Computed values

Crystal & System & Theory & Remark & Apparent activation energy relative to the gas-phase reactant [eV] & ΔΔE_TS (covered − clean, each vs. gas phase) [eV] \\
\hline
bond-breaking step MoO$_2$Cl$_2$* → MoOCl$_2$* + O* on oxygen-precovered molybdenum (321), 10.8 O nm⁻² & slab area 1.11 × 10⁻¹⁴ cm² per cell & RPBE//rev-vdW-DF2 & the barrier may be far too high, as the path may not begin at the reactant's lowest pose; the saddle has no imaginary mode on a rigid slab; the layer rearranges into a higher form than its reference, and a lower one may exist; an earlier saddle may be higher & 0.13 & 3.98 \\